Computed values

Si-H bond cleavage in SiH(GeH3)F-H (SiGe cluster model) by aqueous OH⁻, 3 further explicit waters, etchant at 1 mol/L, an alternative to the lowest path found, associative path by ωB97M-V/SMD//B3LYP-D4 (remark: this method missed its lab check; rough, as a constrained structure stands in for a saddle) → largest free energy barrier at 25 °C measured from the reactants or any preceding minimum 61.9 kJ mol⁻¹
aqueous Si-Si cleavage reaction between HF and the Si(SiH3)(OH)F-SiH3 cluster model of silicon, 3 further explicit waters, etchant at 1 mol/L, associative path by PBE0-D3(BJ)/SMD//B3LYP-D4 (remark: this method missed its lab check) → largest free energy barrier at 25 °C measured from the reactants or any preceding minimum 76.3 kJ mol⁻¹, log₁₀(k_TST/s⁻¹) per bond (25 °C, [etchant] = 1 M) -0.6